H at an interstitial site in Bi3 In1 S6 in R3m, rhombohedral was studied in a hydrogen-like model (on r²SCAN+rVV10's band mass) (remark: a hydrogen-like estimate), where its defect's deepest level by DD-RSH-CAM, from the nearer band edge equals 0.00 eV and its interstitial hydrogen's donor level below the conduction-band bottom, by DD-RSH-CAM equals 0.00 eV. Interstitial H in LiAs3O8 in P21/c was studied in a hydrogen-like model (on r²SCAN+rVV10's band mass) (remark: a hydrogen-like estimate), where its defect's deepest level by DD-RSH-CAM, from the nearer band edge equals 0.02 eV and its interstitial hydrogen's donor level below the conduction-band bottom, by DD-RSH-CAM equals 0.02 eV. Within the study of a defect in DD-RSH-CAM (with r²SCAN's lattice and size correction), the O vacancy in Hf3 Li4 Mg24 O40 Zn8 in P1, triclinic is found to have a defect's deepest level by DD-RSH-CAM, from the nearer band edge of 0.90 eV.